{"formula": "2H-silver aluminate", "case": "lithium incorporated on the silver sublattice (Li_Ag), site fraction 1/8", "xc": "HSE06", "unit-cell parameter a [Å]": 2.884, "lattice parameter c [Å]": 12.09, "average distance from the impurity site to the 2 nearest atoms [Å]": 1.977, "volumetric strain based on volume per atom [%]": -1.317}
{"formula": "CaPb₂Te₃", "sg": "P-3m1, trigonal", "case": "(11-20) surface, slab thickness = 11.3 Å", "xc": "r2SCAN", "theoretical Eg (direct) [eV]": 1.085}